First-principles data

compound, symmetry, case, theory, remark, result
sub-surface interstitial H below Co(0001) in its ferromagnetic state, -, "5 H adatoms per cell (10.5 nm⁻²), the most weakly bound one moved to its preferred subsurface site no deeper than 2.15 Å while the rest remain adsorbed", rev-vdW-DF2, -, "vibrational wavenumber of H in the frozen host (lowest of its three modes) 880 cm-1; ν_mid(H) (middle of 3 modes, fixed host) 1033 cm-1; frozen-host frequency of the hardest of the three vibrational modes of the hydrogen atom 1081 cm-1"
ordered Sc0.125Al0.875N, No. 8, "scandium-site palladium, ordered alloy", r²SCAN with HSE06 band edges, less sure for a partly filled d or f shell; an unsure finite-size correction; the host's gap may be too narrow, (2−/3−) thermodynamic transition level above the valence band edge 4.46 eV; (2−/3−) thermodynamic transition level below the conduction band edge 0.89 eV